Simulation summary

Task: estimate the HSE result for Bi substituting for Sn (next to 4 S and 2 Te) in a sheet of Sn2S3Te (1 in 12) (remark: doubtful).
Answer: total spin moment per cell 1 Bohr magnetons

Q: What does r2SCAN+D3(BJ) give for the (11-20) facet of trigonal Cd3HgS2Te2 in P3m1, no. 156 (6.5 Å film)?
A: The CBM depth below vacuum is 3.8 eV.

Q: What does r²SCAN give for the (110) facet of monoclinic Sr2Nb2O7 in C2/m, no. 12 (5.6 Å film)?
A: The ionization energy is 6.7 eV.

Q: What does HSE give for magnesium substituting for indium (site 1 of 2) in orthorhombic ordered In0.75Al0.25As in Amm2, no. 38 (1 in 12) (remark: doubtful: it includes the strain energy of another functional's geometry)?
A: The substitution energy is 0.4 eV.

Task: estimate the r²SCAN result for zinc substituting for palladium (4-fold site) in tetragonal LaPd2Al2 in P4/nmm, no. 129 (1 in 16).
Answer: a-axis lattice constant 4.418 Å, c 10.12 Å, average bond length at the dopant site (4 nearest neighbors) 2.538 Å and change in average atomic volume 0.046 %

Q: What does GGA-PBEsol give for Ge substituting for Pb in a sheet of PbFAt (1 in 8)?
A: The substitution energy is 1.2 eV.

Q: What does PBEsol+DMFT give for the (100) facet of tetragonal ErMn2Si2 in I4/mmm, no. 139 (5.7 Å film)?
A: The largest screened d-shell local moment in the paramagnetic phase is 2.796 Bohr magnetons and the largest instantaneous d-shell moment m_inst is 3.108 Bohr magnetons.

Task: estimate the TM result for lead substituting for iridium in A15 Cr3Ir (1 in 8).
Answer: density of states within about 0.4 eV of the Fermi energy 1.282 states/eV per atom